DFT results

Compound & Space group & Method & Formation energy [eV/atom] \\
\hline
Tl$_{2}$Ba$_{2}$O$_{5}$ & Pnma & r2SCAN meta-GGA & -1.77 \\
Rb$_{2}$Tl$_{4}$O$_{7}$ & P$\bar{3}$1m & r2SCAN meta-GGA & -0.97 \\
HfRhIrGa & I$\bar{4}$m2 & r2SCAN meta-GGA & -0.94 \\
Zr3CdH & Pm-3m & r2SCAN meta-GGA & -0.26 \\
SrCa8Ag6 & R-3 & r2SCAN meta-GGA & -0.18 \\
Be$_{4}$WO$_{7}$ & F$\bar{4}$3m & r2SCAN meta-GGA & -2.72 \\
Ba$_{3}$LaAg$_{4}$ & P4/mmm & r2SCAN meta-GGA & -0.23 \\
HfMnAu$_{4}$ & C2/m & r2SCAN meta-GGA & -0.47 \\
BaSr$_{7}$Mn$_{3}$Ti$_{5}$O$_{24}$ & Cm & r2SCAN+U & -3.10 \\
Na$_{2}$TlGdO$_{4}$ & Fmmm & r2SCAN meta-GGA & -2.05 \\
Cs$_{2}$CeP$_{2}$S$_{7}$ & C2 & r2SCAN+rVV10 & -1.24 \\
YAgGe & F-43m & r2SCAN meta-GGA & -0.51 \\
La$_{2}$Co$_{3}$CuGe$_{4}$ & P$\bar{4}$m2 & r2SCAN meta-GGA & -0.48 \\
Mg$_{3}$Zn$_{2}$Ga$_{4}$ & C2/m & r2SCAN meta-GGA & -0.12 \\
NaMgRuCl$_{6}$ & P$\bar{3}$1c & r2SCAN meta-GGA & -1.52 \\
Ta$_{4}$Nb$_{2}$Ge$_{3}$C$_{3}$ & C2/c & r2SCAN meta-GGA & -0.56 \\